Simulation summary

| crystal | case | theory | remark | initial-state chemical shift of the Zn 1s binding energy from its mean in the defect-free film [eV] | Zn 1s binding energy shift without final-state effects, relative to the same atom in the absence of the defect [eV] |
|---|---|---|---|---|---|
| amorphous Ga-Zn-O with Ga:Zn = 1:5 | Zn atom (bonded to 4 O; 3.85 Å from the defect) at an O vacancy (charge 0; the missing O was bonded to 1 Ga and 2 Zn; nearest metals Ga at 1.5 Å, Zn at 1.5 Å, Zn at 1.8 Å, Ga at 3.1 Å and Zn at 3.2 Å) | r2SCAN meta-GGA | not checked against measurements; a learned potential made the glass; with the core hole its sign may differ | 0.01 | 0.10 |
| amorphous In-Zn oxide (In:Zn = 1:3) | Zn atom (bonded to 4 O; 3.04 Å from the defect) at an O vacancy holding one H (charge -1; as H on metal; the missing O was bonded to 2 In and 2 Zn; nearest metals Zn at 2.1 Å, In at 2.2 Å, In at 2.3 Å, Zn at 2.8 Å and Zn at 3.0 Å) | r2SCAN meta-GGA | not checked against measurements; a learned potential made the glass; it may ionize in a larger cell; metals trap two of the electrons, and in HSE06 such forms are almost never as stable as charge +1; without the cell's charged background, about 0.2 eV higher per unit of positive charge; with the core hole its sign may differ | 0.14 | -0.02 |